Calculated properties

| compound | symmetry | case | functional | remark | result |
|---|---|---|---|---|---|
| Ni2InSn | Pmm2, orthorhombic | Ag atom occupying a Ni lattice site (site 1 of 4), 1 in 12 | DFT-HSE06 | doubtful: the average over energy may be far from the value at the Fermi level itself, and can even change the other way | N(E) within ~0.4 eV of EF 0.332 states/eV per atom |
| AlGe13C2 | Cm | middle pair | HSE12s | - | N(E) within ~0.4 eV of EF 0.133 states/eV per atom |
| Y5In3 | C2/c, monoclinic | Zr atom occupying an Y lattice site (6-fold site), 1 in 20 | DFT-r2SCAN | doubtful: the average over energy may be far from the value at the Fermi level itself, and can even change the other way | N(E) within ~0.4 eV of EF 0.808 states/eV per atom |
| PdAl3 | Pnma, orthorhombic | neutral Pd-site vacancy, 32-atom cell | AM05 | - | N(E) within ~0.4 eV of EF 0.308 states/eV per atom |
| AgCu3Al6 | P3m1 | Zn substituting for Cu (site 1 of 3), 1 in 12 | r2SCAN+SOC | - | N(E) within ~0.4 eV of EF 0.258 states/eV per atom |
| ordered Sr4.5Ca0.5Si3 | C2/m, monoclinic | - | r2SCAN+SOC | - | N(E) within ~0.4 eV of EF 0.471 states/eV per atom |
| Pt5PbSi | P4/mmm, tetragonal | As atom occupying a Si lattice site, 1 in 4 | DFT-r2SCAN | - | N(E) within ~0.4 eV of EF 0.232 states/eV per atom |
| CoAgAl2 | P-3m1, trigonal | - | DFT-PBEsol | - | N(E) within ~0.4 eV of EF 0.506 states/eV per atom; degree of spin polarisation around EF -13.52 %; maximum atom-resolved spin moment 0.633 Bohr magnetons |
| Au3Sn2Sb | C2/c | - | MS-B86bl | - | N(E) within ~0.4 eV of EF 0.378 states/eV per atom |
| Fe2Co7Si3 | Immm, orthorhombic | - | DFT-PBEsol | - | N(E) within ~0.4 eV of EF 1.052 states/eV per atom; degree of spin polarisation around EF -61.99 %; polycrystalline shear modulus in the Voigt-Reuss-Hill approximation 58.78 GPa; E_Hill 162.4 GPa; maximum atom-resolved spin moment 2.743 Bohr magnetons; energy of mixing ΔE_mix (reference states: Fe3Si and Co3Si, both in space group Fm-3m) -53.11 meV atom⁻¹ |
| La2AuGe | P21/m, monoclinic | - | HSE12s | - | N(E) within ~0.4 eV of EF 0.811 states/eV per atom |
| cubic Laves phase ScAl2 | - | Hf atom occupying a Sc lattice site, 1 in 8 | DFT-PBEsol | - | N(E) within ~0.4 eV of EF 0.527 states/eV per atom |
| PtAl3 | Pnma | - | HSE12s | - | N(E) within ~0.4 eV of EF 0.204 states/eV per atom |
| Ti3GaCN | P-3m1 | Sn substituting for Ga, 1 in 8 | r2SCAN+rVV10 | - | N(E) within ~0.4 eV of EF 0.391 states/eV per atom |
| ordered Sn0.375Ge0.625 | Fmm2, orthorhombic | Si atom occupying a Ge lattice site (site 2 of 3), 1 in 20 | DFT (LDA) | - | N(E) within ~0.4 eV of EF 0.066 states/eV per atom |
| Ni5Al3 | Cmmm, orthorhombic | Mn atom occupying a Ni lattice site (next to 4 Al and 8 Ni), 1 in 20 | DFT-PBEsol | - | N(E) within ~0.4 eV of EF 0.508 states/eV per atom; degree of spin polarisation around EF -7.56 %; net spin magnetic moment per cell 3.277 Bohr magnetons; maximum atom-resolved spin moment 2.920 Bohr magnetons |
| La2Rh2In3 | C2/m, monoclinic | - | DFT-r2SCAN | - | N(E) within ~0.4 eV of EF 0.606 states/eV per atom |
| NbPd5Zn | P4/mmm, tetragonal | neutral Pd-site vacancy (11-fold site), 28-atom cell | DFT-r2SCAN | - | N(E) within ~0.4 eV of EF 0.246 states/eV per atom |
| PtNi5Al6 | Pmmm | neutral Pt-on-Al antisite (next to 6 Al, 6 Ni and 2 Pt), 24-atom cell | DFT-r2SCAN | - | N(E) within ~0.4 eV of EF 0.455 states/eV per atom |
| Ca2Au3Zn4Al | C222, orthorhombic | Ag atom occupying a Zn lattice site (site 1 of 3), 1 in 12 | DFT-PBEsol | - | N(E) within ~0.4 eV of EF 0.414 states/eV per atom |
| Au4In2Sb | P21/m | - | SG4 | - | N(E) within ~0.4 eV of EF 0.406 states/eV per atom |
| hexagonal Pd2Ge | P-62m, hexagonal | Pb atom occupying a Pd lattice site (11-fold site), 5.56% Pb | TM | - | N(E) within ~0.4 eV of EF 0.262 states/eV per atom |
| LaFeCoB2 | I-4m2, tetragonal | neutral La antisite on the Fe site, 25-atom cell | DFT-PBEsol | doubtful: the average over energy may be far from the value at the Fermi level itself, and can even change the other way | N(E) within ~0.4 eV of EF 0.558 states/eV per atom |
| MgSc2Hf | P4/mmm, tetragonal | neutral Mg antisite on the Sc site, 48-atom cell | DFT-r2SCAN | - | N(E) within ~0.4 eV of EF 0.934 states/eV per atom |